First-principles data

formula, system, method, remark, transition level above valence band of amorphous Hf0.5Zr0.5O2 (+1/0) [eV]
hydrogen interstitial near the heterointerface of an amorphous Hf0.5Zr0.5O2 film on amorphous SiO2, "0.1 Å into the amorphous Hf0.5Zr0.5O2 from interface 1, bonded to 1 O at charge +1, bonded to 1 Hf at charge -1", r²SCAN, one site in one model; one charge is only metastable; its depth differs with its charge; the same calculation in HSE06 missed its lab check, 4.53